DFT results

formula & symmetry & experimental value & method & result \\
\hline
zinc blende gallium arsenide & F-43m, No. 216 & formation enthalpy -71 kJ/mol & MS2 & formation energy -0.34 eV/atom \\
Y$_4$Sb$_2$Te$_3$ & P-43m, No. 215 & - & PET-OMat-S+D3(BJ) (machine-learned potential) & volume 39.1 Å³/atom \\